Computed values

CuV₃O₉ (space group C2/c, No. 15) / r2SCAN meta-GGA / shear modulus: 16 GPa / modulus of elasticity in tension: 43 GPa
Zr₁₂As₁₃ (space group R3̄m, No. 166) / r2SCAN meta-GGA / calculated band-gap energy: 0.00 eV
Ca₂Mg₂PtAs₃ (space group P6₃/mmc, No. 194) / r2SCAN meta-GGA / volume per atom: 22.4 A^3/atom
V₆WRu (space group I4/mmm, No. 139) / r2SCAN meta-GGA / mean E_vac for a set of vacancies: 3.29 eV
(102) La₆GeTe₇ surface (space group P2₁, No. 4) / r2SCAN meta-GGA (remark: on (102), with the saddle 0.11 eV below the gas) / energy barrier for dissociating gaseous H₂ on the surface (r²SCAN): 0 eV
(210) cubic Laves phase TaCr₂ surface, spin-restricted / r2SCAN meta-GGA / work function Φ: 4.13 eV
Ba₆IrO₈ (space group Fm3̄m, No. 225) / r2SCAN meta-GGA / formation enthalpy: -2.35 eV atom⁻¹
eta-Zr₃V₃N / r²SCAN, with faces that a learned potential relaxed and DFT didn't / E_f (5 nm NP, from slabs relaxed by MLIP, not DFT): -0.278 eV atom⁻¹
(011) Cd₂RuCl₆ surface (space group Pnnm, No. 58) / r²SCAN+rVV10 / E_surf: 0.43 J/m2
(012) Er₄Mg₃Si₂ surface (space group P2/m, No. 10) / r2SCAN meta-GGA / work function Φ: 3.54 eV
Ti₆GaC₅Sb (space group P6̄m2, No. 187) / r2SCAN meta-GGA / volume per atom: 12.6 A^3/atom
Sb₂SeS₂ (space group C2/m, No. 12) / r²SCAN+rVV10 / acceptor ionisation energy in the hydrogen-like model: 15.0 meV / effective Bohr radius of a hydrogenic acceptor: 16.2 angstrom / donor level depth E_C − E_D (hydrogenic model): 9.6 meV / effective donor Bohr radius a_D: 25.0 angstrom / static dielectric constant for point-charge screening: 31.0
Hf₂TiSnO₈ (space group P2, No. 3) / r²SCAN+rVV10 / formation enthalpy: -3.25 eV atom⁻¹
Sr5Ge3 (space group P4/ncc), (102) surface / r2SCAN meta-GGA / work function Φ: 2.71 eV
Ba₁₈Y₁₁BiMo₆O₅₄ (space group P1̄, No. 2) / r²SCAN, without spin-orbit coupling, averaged at 300 K, over all directions (remark: or more) / ⟨m_h*⟩: 50.00 m0
(101̄2) Y₅Si₃C surface (space group P6₃/mcm, No. 193) / r2SCAN meta-GGA / E_surf: 1.08 J/m2